* monoclinic ZrO2 (space group P2_1/c), Co substitutional on Zr (Co(Zr)), charge -1, spin 2, about C1 symmetry, nucleus: Zr with 7 O at 2.05 to 2.29 Å, 3.82 Å from the atom with the most spin: PBEsol on HSE06 geometries spin density integrated over the atom's Voronoi cell 0.015 electrons
* homogeneous gas-phase protolytic reaction between B(CH3)2(OH) and H2O producing B(CH3)(OH)2 and CH4: transition-state theory with Eckart tunneling on r²SCAN-D4//ωB97X-D3(BJ) (remark: the same calculation in ωB97M-V missed its lab check on rates) decadic logarithm of the reaction rate constant in cm³ per molecule per second at 100 °C in the high-pressure limit -28.5, decadic logarithm of the reaction rate constant in cm³ per molecule per second at 200 °C in the high-pressure limit -25.4, decadic logarithm of the reaction rate constant in cm³ per molecule per second at 300 °C in the high-pressure limit -23.3, decadic logarithm of the reaction rate constant in cm³ per molecule per second at 400 °C in the high-pressure limit -21.8
* ordered Hf0.5Zr0.5O2 (space group Pc), defect pair of an Al substitutional on Zr and a W substitutional on Hf (Al(Zr)–W(Hf)), polar orthorhombic phase, Hf and Zr in alternate (001) planes, charge 0, spin 1/2, about C1 symmetry, nucleus: W with 7 O at 1.91 to 2.25 Å, part of the defect and with the most spin: PBEsol on HSE06 geometries spin density integrated over the atom's Voronoi cell 0.673 electrons
* amorphous SiO2 presenting 1.4 free OH per nm², ligand transfer O* + CH3COCl → O-CO(CH3)* + Cl*, which hands Cl to a top Si atom (originally bonded to 4 O), 1.45 nm² cell: transition-state theory on rev-vdW-DF2//r²SCAN+rVV10 (remark: not checked against measurements; a higher saddle may lie on the way; a lower path may exist; one patch of a glass that a learned potential made; the barrier may be largely the molecule's release from another site; the site is in a strained three-membered ring; the surface is metastable, as it has a lower form) log10 of the rate of passing over the activation barrier in s⁻¹ per available site, gas reactant at 1 Torr, 150 °C -10.2, log10 of the rate of passing over the activation barrier in s⁻¹ per available site, gas reactant at 1 Torr, 250 °C -8.2, log10 of the rate of passing over the activation barrier in s⁻¹ per available site, gas reactant at 1 Torr, 350 °C -6.9, base-10 logarithm of the forward rate constant in s⁻¹ at 150 °C, with the adsorbed state as the initial state -6.4, base-10 logarithm of the forward rate constant in s⁻¹ at 250 °C, with the adsorbed state as the initial state -2.6, base-10 logarithm of the forward rate constant in s⁻¹ at 350 °C, with the adsorbed state as the initial state -0.1
* bare (0001)-oriented ruthenium surface, surface Ru atom (bonded to 9 Ru, and to Ni of the adsorbate; level with the adsorbate-free surface's top heavy atom; one of 2 alike) beside intact adsorbed NiCp2, coverage 0.99 per nm²: RPBE ΔSCF on r²SCAN+rVV10 geometries (remark: its lab check passed, but had no case like this; partly dissociated, with a bond stretched by over 18%) Ru 3d5/2 binding energy (referenced to the Fermi level, calibrated to one measured line) 279.70 eV, Ru 3d5/2 BE shift from the substrate signal -0.29 eV
* Cu (space group Fm-3m), cleavage through a sheet of Ag on Cu sites in the (111) plane, 2.01 Ag per nm² or 1 per 9 primitive cells of the plane, neutral cell, cut between atomic planes 2.06 Å apart, with Ag on the relaxed surface after cleaving: DFT (r2SCAN) work function Φ (of the face with Ag) 4.8 eV
* the reaction Al(CH3CH(CH2)CH3)(Me-amd)* → Al(Me-amd)* + CH3CH(CH2)CH3* on Al-terminated NiAl(100), Me-amd: N,N'-dimethylacetamidinate: rev-vdW-DF2 (remark: this method missed its lab check) Ea from the adsorbed reactant 1.62 eV
* corundum (Al2O3), La substitutional on Al (La(Al)), neutral, La relaxed off the site: HSE06 (partly with r²SCAN force constants) + T-matrix (remark: not checked against measurements) lowest resonant phonon-scattering frequency, sharp or broad, from the scattering phase shifts 3.6 THz
* β-Si3N4(0001) with 6.0 NH2 and 6.0 NH per nm², band of the symmetric N-C stretch of CH3 bonded to N (one mode per cell) at the reacting site after the step N-H* + Mo(NtBu)2(NMe2)2 → N-Mo(NtBu)2(NMe2)* + HNMe2, 1.5 nm² cell: DFT (PBEsol) (remark: not checked against measurements; the product may have lower forms) IR intensity per cell from the dynamic dipole normal to the surface 1.1 km/mol
* 3C-SiC, vanadium substitutional on Si, in its lowest form at each charge: hybrid DFT (HSE06) (remark: not checked against measurements) defect level E(0/-1) − Ev, hydrostatic strain with ΔV/V₀ = -1.5% 2.146 eV, defect level E(0/-1) − Ev, hydrostatic strain with ΔV/V₀ = +1.5% 2.034 eV, thermodynamic transition level 0/-1 above the valence band edge for +2% biaxial strain on (001), in the most stable defect orientation 1.878 eV, CTL (0/-1) from the valence band edge at -1% strain, [110] uniaxial loading, most favourable orientation 2.062 eV, CTL (0/-1) from the valence band edge at +1% strain, [110] uniaxial loading, most favourable orientation 2.032 eV
* Hf0.5Zr0.5O2 (polar orthorhombic, Pca2_1) co-doped with La on 6.25% and Ce on 3.12% of cation sites, with charge-compensating vacancies on 1.56% of the O sublattice, stress-free, one quasi-random Zr15Hf14La2CeO63 cell, lowest unconstrained path found for polarization reversal in 32 formula units: r²SCAN+rVV10 volume per cation at the transition state 34.45 Å³, theoretical E_gap (at the transition state) 2.6 eV
* gaseous TiI3, name: titanium triiodide: binary-encounter-Bethe (BEB) theory on G0W0 levels//ωB97X-D3(BJ) (remark: not checked against measurements) electron-impact ionization rate constant (Maxwellian EEDF, Te = 2 eV) 1e-15 m³/s, electron-impact ionization rate constant (Maxwellian EEDF, Te = 3 eV) 7.6e-15 m³/s, electron-impact ionization rate constant (Maxwellian EEDF, Te = 5 eV) 4.2e-14 m³/s, electron-impact ionization rate constant (Maxwellian EEDF, Te = 10 eV) 1.8e-13 m³/s
* reaction SiH3CH3* → CH3* + SiH3* on Co/Si-terminated CoSi(100) precovered with 1.9 (EtCp) per nm², 1.56 nm² cell: harmonic transition-state theory on rev-vdW-DF2 (remark: this method missed its lab check on clean surfaces' barriers; it may split as it lands) 200 °C forward rate constant, log10(k/s⁻¹) 2.2, 300 °C forward rate constant, log10(k/s⁻¹) 3.9, 400 °C forward rate constant, log10(k/s⁻¹) 5.1
* a free-standing (110) film of 4 cation layers cut from rutile (P42/mnm) SnO2, 2×1 cell, with 1 × (O replaced by 2 Cl) on each face per 43 Å² cell: LDA on r²SCAN+rVV10 geometries (remark: not checked against measurements) E_surf (mean of both faces, relative to the crystal and free HCl and H2O at 0 K) 0.5 J/m², energy above bulk rutile (P42/mnm) plus free HCl and H2O at 0 K 165.2 meV per cation, total-energy change per oxygen atom of the bare film replaced by 2 Cl, with uptake of HCl and release of H2O (exothermic if negative) -2.289 eV, size of the vacuum-level shift from one face to the other 0.00 eV
* wurtzite GaN, defect pair of a Cd substitutional on Ga and the Ga vacancy (Cd(Ga)–V(Ga)), net spin 2 μB at charge -2 and 1 μB at charge -3: DFT (r2SCAN) (remark: the pair isn't bound at some charges; from an extrapolated curve; such barriers missed their lab check, and real ones can be far lower) classical barrier for electron capture at charge state -2 (configuration-coordinate diagram) 0.03 eV, ΔEb for hole capture, q = -3 (classical, from potential energy curves along the configuration coordinate) 2.02 eV
* pristine (001) facet of m-HfO2, N atom (in H7NSi3; bonded to 3 Si) of reacted trisilylamine (split into H8NSi3 (on Hf and O) and H (on Hf)), coverage 0.95 per nm²: HSE06 ΔSCF on r²SCAN+rVV10 geometries (remark: not checked against measurements; the surface is metastable, as it has a lower form; other products may be lower) N 1s CLS relative to N coordinated to 3 Si in an isolated SiH3(NSi2H6) molecule -0.74 eV
* amorphous In-Ga-Zn oxide (In:Ga:Zn = 3:1:1), O atom (bonded to 3 In and 1 Ga; 2.71 Å from the defect) at an O vacancy with one H 2.7 Å away (charge -1; as H on metal; the missing O was bonded to 4 In; the metals nearest to the vacant site are In at 1.9 Å, In at 2.3 Å, In at 2.6 Å, In at 2.7 Å and In at 2.8 Å): HSE06 on r²SCAN geometries (remark: such values missed their lab check; a learned potential made the glass; it may ionize in a larger cell; metals trap two of the electrons, and in HSE06 such forms are almost never as stable as charge +1) ¹⁷O QCC (C_Q) -3.11 MHz
* interstitial La in amorphous Ru72B28, relaxed from the largest voids, mean over sites: DFT (r2SCAN) (remark: not checked against measurements; a learned potential made the glass; some hops end in hardly any well; other atoms move most in some hops) E_sol at the saddle point of the easiest hop, referenced to bulk La 3.31 eV
* p(2×2) asymmetric-dimer reconstruction of clean Ge(100), Cl atom (in Cl3Si; bonded to Si; one of 3 alike) of the adsorbed product of the step SiCl3* → SiCl2* + Cl* (earlier: Si2Cl6 dissociates at its bond to SiCl3; SiCl3 = trichlorosilyl), coverage 0.78 per nm²: HSE06 ΔSCF on r²SCAN+rVV10 geometries (remark: not checked against measurements; the product may have lower forms) Cl 2p3/2 BE shift (reference: Cl attached to Si in Si2Cl6 vapor) -2.08 eV
* a-GaZnO (Ga:Zn = 1:5), Zn atom (bonded to 4 O; 3.76 Å from the defect) at an O vacancy with one H 2.6 Å away (charge -1; as H on metal; the missing O was bonded to 1 Ga and 2 Zn; the metals nearest to the vacant site are Zn at 1.4 Å, Zn at 1.5 Å, Zn at 1.8 Å, Ga at 2.5 Å and Zn at 2.9 Å): DFT (r2SCAN) (remark: not checked against measurements; a learned potential made the glass; it may ionize in a larger cell; metals trap two of the electrons, and in HSE06 such forms are almost never as stable as charge +1; without the cell's charged background, about 0.2 eV higher per unit of positive charge; with the core hole its sign may differ) initial-state zinc 1s core-electron binding energy minus its mean value in the film without defects 0.05 eV, initial-state Zn 1s core-level binding energy shift relative to the same atom in the defect-free structure 0.27 eV
* carbon-bridged OSG (SiCOH) with bridging CH2:O = 1:3 (model Si32C16O48H32), reaction Si-O + H2S → Si-SH + H-O of one molecule with one Si-O bond, mean over 3 typical bonds: r²SCAN+rVV10 (remark: this method missed its lab check on reaction energies; the glass is a bond-switching model; at some sites the attacked bond doesn't fully break) ΔrE relative to the infinitely separated molecule and glass, negative if exoergic 1.69 eV
* OH⁻/N(CH3)4⁺ attack on the Si–N bond of Si(OSiH3)3–NHSiH3 (SiON cluster model) in water, 3 further explicit waters, etchant at 1 mol/L, its parts already together, associative path: ωB97M-V/C-PCM//B3LYP-D4 (remark: this method missed its lab check) complexation free energy at 25 °C (reactant complex minus separated reactants) 24.3 kJ/mol, Gibbs free energy of the first transition state (Si-O bond formation) relative to the separated reactants at 25 °C 33.1 kJ/mol, ΔG(INT) vs. separated reactants (adduct, 25 °C) -13.8 kJ/mol, G(TS2) − ΣG(isolated reactants) for Si–N bond breaking with 2 H transfers at 25 °C 37.5 kJ/mol, Gibbs free energy change from the separated reactants to the product complex at 25 °C -44.5 kJ/mol
* silicon carbodiimide nitride (space group Aea2, no. 41), Er atom occupying a C lattice site: r²SCAN with HSE06 band edges (remark: a charge may not be stable; the host's gap may be too narrow; this method missed its lab check; 4f levels left out) E(2+/+) - E_VBM 1.68 eV, E_CBM - E(2+/+) 4.09 eV, E(+/0) - E_VBM 1.72 eV, E_CBM - E(+/0) 4.05 eV
* germanium dangling bond back-bonded to three oxygen atoms near the interface of GeO2 with Ge(001), 3.7 Å into the amorphous GeO2 from interface 2, total charge 0, reaction: Ge• + H2O → Ge-OH + H: HISS (remark: one path at one site in one model; the released atom ends up bonded, not free; not checked against measurements) relative energy of the transition state (zero: separated neutral dangling bond and H2O gas molecule) 1.58 eV, final-state energy, EFS, with the bare neutral dangling bond and H2O in the gas phase as the energy zero -0.15 eV
* a-InZnO (In:Zn = 5:1), In atom (bonded to 4 O; 3.74 Å from the defect) at an O vacancy holding one H (charge -1; as H on metal; the missing O was bonded to 3 In; nearest metals In at 1.9 Å, In at 2.0 Å, In at 3.4 Å, In at 3.5 Å and Zn at 3.5 Å): HSE06 on r²SCAN geometries (remark: such values missed their lab check, which had only other elements; a learned potential made the glass; it may ionize in a larger cell; metals trap two of the electrons, and in HSE06 such forms are almost never as stable as charge +1) ¹¹⁵In quadrupolar coupling constant C_Q 315 MHz
* amorphous Ga-Zn oxide (Ga:Zn = 1:2), O atom (of those within 4 Å) whose 1s level changes most at an O vacancy (charge 0): r²SCAN ΔSCF (remark: not checked against measurements; a learned potential made the glass; some sites include a lasting rearrangement of the glass) O 1s XPS binding-energy shift from the element's mean in the defect-free film (28-site average) -0.22 eV, O 1s BE shift vs. the defect-free film's O mean (lowest of 28 sites) -0.92 eV, O 1s core-level shift (CLS) from the mean O 1s BE of the defect-free film, maximum across 28 sites 1.09 eV, 1-sigma scatter of the oxygen 1s core-electron binding energy shift (ΔCEBE) across 28 sites 0.55 eV, average O 1s BE shift for the 6 sites with 2 Ga and 1 Zn nearest neighbors (vs. the O mean in the defect-free film) 0.14 eV, average O 1s BE shift for the 5 sites with 1 Ga and 2 Zn nearest neighbors (vs. the O mean in the defect-free film) -0.43 eV
* wurtzite AlN (space group P63mc), O on N's site next to Si on Al's site, charge +1, spin 1/2, about Cs symmetry, nucleus: N with 1 Si at 1.78 Å and 3 Al at 1.91 to 1.95 Å, 1.78 Å from the atom with the most spin: r²SCAN on HSE06 geometries (remark: this charge is never the stable one) ¹⁴N nuclear quadrupole coupling constant 0.94 MHz, spin density integrated over the atom's Voronoi cell 0.079 electrons
* monoclinic Ga2O3, defect pair of the Ga vacancy and the H interstitial (V(Ga)–H(i)), on the Ga site with 4 O neighbours at a mean 1.84 Å, net spin 1 μB at charge +1 and 2 μB at charge 0, in a metastable form at charge +1: HISS (remark: may be a broken-symmetry spin state; one charge is never the lowest (negative U); the spin is unsure; this method missed its lab check) E(+/0) - E_VBM 1.58 eV, E_CBM - E(+/0) 3.81 eV
* near-interface B–H complex (B on the Si site) in HfO2/Si(001), 0.0 Å into the amorphous HfO2 from interface 1, the upper (001) face of Si against HfO2: DFT (r2SCAN) (remark: one site in one model; the passivant doesn't stay bonded at the defect; this method missed its lab check) O-H bond length, charge state +2 0.966 Å, harmonic O-H bond-stretching frequency, q = +2 3722 cm⁻¹, anharmonically corrected O-H stretching frequency, q = +2 3528 cm⁻¹, harmonic vibrational frequency of the O-D stretch, charge +2 2710 cm⁻¹, anharmonic O-deuterium stretching vibrational frequency in the +2 charge state 2607 cm⁻¹
* adsorbed W(CO)6 on an isolated S-deficient MoS2 monolayer, one out of every 16 upper-face S atoms being absent, coverage 0.72 per nm², intact: HSE06-D3//r²SCAN+rVV10 (remark: not checked against measurements; at best metastable, as a reacted form is lower in r2SCAN+rVV10) adsorption energy (negative if bound) -0.71 eV
* SiH3CH3 on CH3-covered, Si-terminated NbSi2(10-12) (CH3 coverage 7.8 nm⁻²), 1.53 nm² cell: rev-vdW-DF2 (remark: this method missed its lab check on clean surfaces; the surface itself rearranges; may include a further rebuilding of the surface; it binds differently on the clean surface) change in adsorption energy relative to the clean surface (positive = weaker binding) 0.60 eV
* AlSb (space group F-43m), Al primary knock-on atom (PKA), bonded to 4 Sb, 144-atom cell at 0 K, kicked about 3° off [110], 38° from pointing at a bonded neighbour, on a line that passes 0.2 Å from the Al atom 4.4 Å ahead, one trajectory after a recoil of 11.9 eV: DFT (r2SCAN) (remark: not checked against measurements) maximum potential energy along the trajectory relative to the perfect crystal 9.80 eV